Computed values

SiO2(101) (α-cristobalite, 4.9 single silanols/nm²), band of the bend of CH bonded to two C and Hf (the 6th highest in wavenumber of 6 such; 3 modes per cell) at the reacting site after the step O-H* + HfCp(NMe2)3 → O-Hf(C5H5)(NMe2)2* + HNMe2, computational cell 1.6 nm² in area; DFT (PBEsol) (remark: not checked against measurements; the product may have lower forms); infrared intensity (per cell, field normal to the surface) 50 km/mol
H-terminated Si(100)-(2×1) (one H per dimer atom), band of the Si-Cl stretch of Cl bonded to Si (mixed with the Si-Si stretch of Si bonded to three Cl and Si; one mode per cell) at the reacting site after the step Si-H* + SiCl4 → Si-SiCl3* + HCl, computational cell 1.2 nm² in area; DFT (PBEsol) (remark: not checked against measurements; the product may have lower forms; rough, from few k-points); infrared intensity (per cell, summed over both in-plane directions) 13 km/mol